Simulation summary

Crystal  Symmetry  Functional  Remark  Result
Ag2BeSnTe4 (silver beryllium tin telluride)  I-42m  r2SCAN+rVV10  -  elongation of the equilibrium crystal habit 1.06; flatness of the crystal's equilibrium form 1; mean surface energy of the equilibrium morphology 0.42 J m-2; energy of formation for a particle 5 nanometres in size -0.080 eV per atom; Wadell sphericity of the Wulff polyhedron 0.97; {001} Wulff area fraction 10.5 %
TiTaN2 (titanium tantalum nitride)  P4/mmm  r2SCAN meta-GGA  -  elongation of the equilibrium crystal habit 1.1; flatness of the crystal's equilibrium form 1; relative area of the most exposed facet family in the Wulff construction 69 %; mean surface energy of the equilibrium morphology 1.39 J m-2; energy of formation for a particle 5 nanometres in size -1.367 eV per atom; Wadell sphericity of the Wulff polyhedron 0.81
Sc3Ir intermetallic  Pnma  r2SCAN meta-GGA  -  elongation of the equilibrium crystal habit 1.04; flatness of the crystal's equilibrium form 1.011; relative area of the most exposed facet family in the Wulff construction 19 %; mean surface energy of the equilibrium morphology 1.42 J m-2; energy of formation for a particle 5 nanometres in size -0.429 eV per atom; Wadell sphericity of the Wulff polyhedron 0.97
δ-molybdenum mononitride  P63mc  r2SCAN meta-GGA  -  elongation of the equilibrium crystal habit 1.07; flatness of the crystal's equilibrium form 1; relative area of the most exposed facet family in the Wulff construction 49 %; mean surface energy of the equilibrium morphology 2.38 J m-2; energy of formation for a particle 5 nanometres in size -0.326 eV per atom; Wadell sphericity of the Wulff polyhedron 0.96
CaFe5As3  P21/m  r2SCAN meta-GGA  -  elongation of the equilibrium crystal habit 1.02; flatness of the crystal's equilibrium form 1.095; relative area of the most exposed facet family in the Wulff construction 23 %; mean surface energy of the equilibrium morphology 1.04 J m-2; energy of formation for a particle 5 nanometres in size -0.190 eV per atom; Wadell sphericity of the Wulff polyhedron 0.93
NiPdGa intermetallic  Pnma  r2SCAN+rVV10  -  elongation of the equilibrium crystal habit 1.03; flatness of the crystal's equilibrium form 1.07; relative area of the most exposed facet family in the Wulff construction 17 %; mean surface energy of the equilibrium morphology 1.962 J m-2; energy of formation for a particle 5 nanometres in size -0.258 eV per atom; Wadell sphericity of the Wulff polyhedron 0.96
In9SnTe6  I4/m  r2SCAN+rVV10  -  elongation of the equilibrium crystal habit 1; flatness of the crystal's equilibrium form 1.07; mean surface energy of the equilibrium morphology 0.355 J m-2; energy of formation for a particle 5 nanometres in size -0.155 eV per atom; Wadell sphericity of the Wulff polyhedron 0.95
rubidium carbonate  P21/c  r2SCAN meta-GGA  -  elongation of the equilibrium crystal habit 1.167; flatness of the crystal's equilibrium form 1.26; relative area of the most exposed facet family in the Wulff construction 28 %; mean surface energy of the equilibrium morphology 0.28 J m-2; energy of formation for a particle 5 nanometres in size -1.842 eV per atom; Wadell sphericity of the Wulff polyhedron 0.90
CoSn8  P-62m  r2SCAN+rVV10  -  elongation of the equilibrium crystal habit 1.44; flatness of the crystal's equilibrium form 1; relative area of the most exposed facet family in the Wulff construction 48 %; mean surface energy of the equilibrium morphology 0.502 J m-2; energy of formation for a particle 5 nanometres in size 0.228 eV per atom; Wadell sphericity of the Wulff polyhedron 0.93
LaGaBi2 intermetallic  P6/mmm  r2SCAN+rVV10  with most of the surface rearranged  elongation of the equilibrium crystal habit 1; flatness of the crystal's equilibrium form 1.14; relative area of the most exposed facet family in the Wulff construction 38 %; mean surface energy of the equilibrium morphology 0.847 J m-2; energy of formation for a particle 5 nanometres in size -0.502 eV per atom; Wadell sphericity of the Wulff polyhedron 0.96
Ti3AlC4 (titanium aluminum carbide)  Pm-3m  r2SCAN meta-GGA  -  elongation of the equilibrium crystal habit 1; flatness of the crystal's equilibrium form 1; relative area of the most exposed facet family in the Wulff construction 93 %; mean surface energy of the equilibrium morphology 1.661 J m-2; energy of formation for a particle 5 nanometres in size -0.400 eV per atom; Wadell sphericity of the Wulff polyhedron 0.83
Hf5N4 (hafnium nitride)  R-3m  r2SCAN meta-GGA  -  elongation of the equilibrium crystal habit 1.04; flatness of the crystal's equilibrium form 1; relative area of the most exposed facet family in the Wulff construction 59 %; mean surface energy of the equilibrium morphology 1.709 J m-2; energy of formation for a particle 5 nanometres in size -1.519 eV per atom; Wadell sphericity of the Wulff polyhedron 0.85
Heusler Ni2VGa  -  r2SCAN meta-GGA  -  elongation of the equilibrium crystal habit 1; flatness of the crystal's equilibrium form 1; mean surface energy of the equilibrium morphology 2.074 J m-2; energy of formation for a particle 5 nanometres in size -0.111 eV per atom; Wadell sphericity of the Wulff polyhedron 0.95
HfTaN (hafnium tantalum nitride)  P4/nmm  r2SCAN meta-GGA  -  elongation of the equilibrium crystal habit 1; flatness of the crystal's equilibrium form 1.06; relative area of the most exposed facet family in the Wulff construction 43 %; mean surface energy of the equilibrium morphology 2.115 J m-2; energy of formation for a particle 5 nanometres in size -0.978 eV per atom; Wadell sphericity of the Wulff polyhedron 0.87
scheelite gadolinium vanadate  -  r2SCAN meta-GGA  -  elongation of the equilibrium crystal habit 1; flatness of the crystal's equilibrium form 1.262; relative area of the most exposed facet family in the Wulff construction 30 %; mean surface energy of the equilibrium morphology 0.99 J m-2; energy of formation for a particle 5 nanometres in size -3.133 eV per atom; Wadell sphericity of the Wulff polyhedron 0.94
Hf2NbC3 (hafnium niobium carbide)  P-3m1  r2SCAN meta-GGA  -  elongation of the equilibrium crystal habit 1; flatness of the crystal's equilibrium form 1; relative area of the most exposed facet family in the Wulff construction 100 %; mean surface energy of the equilibrium morphology 1.69 J m-2; energy of formation for a particle 5 nanometres in size -0.764 eV per atom; Wadell sphericity of the Wulff polyhedron 0.81
Hf2NbGe2 (hafnium niobium germanide)  P4/mbm  r2SCAN meta-GGA  -  elongation of the equilibrium crystal habit 1; flatness of the crystal's equilibrium form 1; mean surface energy of the equilibrium morphology 2.04 J m-2; energy of formation for a particle 5 nanometres in size -0.460 eV per atom; Wadell sphericity of the Wulff polyhedron 0.96
ordered Cd0.75Zn0.25Se  P-43m  r2SCAN+rVV10  -  elongation of the equilibrium crystal habit 1; flatness of the crystal's equilibrium form 1; relative area of the most exposed facet family in the Wulff construction 96 %; mean surface energy of the equilibrium morphology 0.492 J m-2; energy of formation for a particle 5 nanometres in size -0.635 eV per atom; Wadell sphericity of the Wulff polyhedron 0.92
Sc6Cu2O  P21/c  r2SCAN meta-GGA  -  elongation of the equilibrium crystal habit 1.05; flatness of the crystal's equilibrium form 1.03; relative area of the most exposed facet family in the Wulff construction 20 %; mean surface energy of the equilibrium morphology 1.562 J m-2; energy of formation for a particle 5 nanometres in size -0.649 eV per atom; Wadell sphericity of the Wulff polyhedron 0.97
BaZnGe (barium zinc germanide)  P63/mmc  r2SCAN+rVV10  -  elongation of the equilibrium crystal habit 1; flatness of the crystal's equilibrium form 1.01; relative area of the most exposed facet family in the Wulff construction 30 %; mean surface energy of the equilibrium morphology 0.88 J m-2; energy of formation for a particle 5 nanometres in size -0.418 eV per atom; Wadell sphericity of the Wulff polyhedron 0.97
monoclinic HfO2  P21/c  r2SCAN+rVV10  -  elongation of the equilibrium crystal habit 1.03; flatness of the crystal's equilibrium form 1.12; relative area of the most exposed facet family in the Wulff construction 45 %; mean surface energy of the equilibrium morphology 1.65 J m-2; energy of formation for a particle 5 nanometres in size -3.708 eV per atom; Wadell sphericity of the Wulff polyhedron 0.901
Zr21S8 (zirconium sulfide)  I4/m  r2SCAN meta-GGA  -  elongation of the equilibrium crystal habit 1.06; flatness of the crystal's equilibrium form 1; relative area of the most exposed facet family in the Wulff construction 22 %; mean surface energy of the equilibrium morphology 1.60 J m-2; energy of formation for a particle 5 nanometres in size -0.778 eV per atom; Wadell sphericity of the Wulff polyhedron 0.96
Sc2SiTe  R-3m  r2SCAN+rVV10  -  elongation of the equilibrium crystal habit 1; flatness of the crystal's equilibrium form 1.03; relative area of the most exposed facet family in the Wulff construction 93 %; mean surface energy of the equilibrium morphology 0.845 J m-2; energy of formation for a particle 5 nanometres in size -0.912 eV per atom; Wadell sphericity of the Wulff polyhedron 0.82
La5PTe4  I4/mmm  r2SCAN+rVV10  -  elongation of the equilibrium crystal habit 1; flatness of the crystal's equilibrium form 1.27; relative area of the most exposed facet family in the Wulff construction 61 %; mean surface energy of the equilibrium morphology 0.55 J m-2; energy of formation for a particle 5 nanometres in size -1.672 eV per atom; Wadell sphericity of the Wulff polyhedron 0.80
Y3Cu4Sn4 intermetallic  Immm  r2SCAN+rVV10  -  elongation of the equilibrium crystal habit 1.06; flatness of the crystal's equilibrium form 1.182; relative area of the most exposed facet family in the Wulff construction 32 %; mean surface energy of the equilibrium morphology 1.31 J m-2; energy of formation for a particle 5 nanometres in size -0.383 eV per atom; Wadell sphericity of the Wulff polyhedron 0.95
Ba6Zn2Ga intermetallic  Fmmm  r2SCAN+rVV10  -  elongation of the equilibrium crystal habit 1.01; flatness of the crystal's equilibrium form 1.5; relative area of the most exposed facet family in the Wulff construction 32 %; mean surface energy of the equilibrium morphology 0.45 J m-2; energy of formation for a particle 5 nanometres in size -0.052 eV per atom; Wadell sphericity of the Wulff polyhedron 0.90
silver niobate  Cmcm  r2SCAN+rVV10  with most of the surface rearranged  elongation of the equilibrium crystal habit 1.091; flatness of the crystal's equilibrium form 1.11; relative area of the most exposed facet family in the Wulff construction 36 %; mean surface energy of the equilibrium morphology 1.14 J m-2; energy of formation for a particle 5 nanometres in size -2.005 eV per atom; Wadell sphericity of the Wulff polyhedron 0.95
BiCrO3  C2/c  r2SCAN+rVV10  -  elongation of the equilibrium crystal habit 1.04; flatness of the crystal's equilibrium form 1.01; relative area of the most exposed facet family in the Wulff construction 43 %; mean surface energy of the equilibrium morphology 1.321 J m-2; energy of formation for a particle 5 nanometres in size -1.782 eV per atom; Wadell sphericity of the Wulff polyhedron 0.91
ScTaB3  Cmcm  r2SCAN meta-GGA  -  elongation of the equilibrium crystal habit 1.03; flatness of the crystal's equilibrium form 1.02; mean surface energy of the equilibrium morphology 2.949 J m-2; energy of formation for a particle 5 nanometres in size -0.638 eV per atom; Wadell sphericity of the Wulff polyhedron 0.93
Y3BiTe2 (yttrium bismuth telluride)  Immm  r2SCAN+rVV10  -  elongation of the equilibrium crystal habit 1.02; flatness of the crystal's equilibrium form 1.007; mean surface energy of the equilibrium morphology 0.58 J m-2; energy of formation for a particle 5 nanometres in size -1.268 eV per atom; Wadell sphericity of the Wulff polyhedron 0.81
ThCu4Al8 intermetallic  I4/mmm  r2SCAN+rVV10  -  elongation of the equilibrium crystal habit 1.03; flatness of the crystal's equilibrium form 1; relative area of the most exposed facet family in the Wulff construction 28 %; mean surface energy of the equilibrium morphology 1.40 J m-2; energy of formation for a particle 5 nanometres in size -0.132 eV per atom; Wadell sphericity of the Wulff polyhedron 0.96
ordered NiGe0.125Si0.875  P-1  r2SCAN meta-GGA  -  elongation of the equilibrium crystal habit 1.13; flatness of the crystal's equilibrium form 1.04; mean surface energy of the equilibrium morphology 1.78 J m-2; energy of formation for a particle 5 nanometres in size -0.274 eV per atom; Wadell sphericity of the Wulff polyhedron 0.95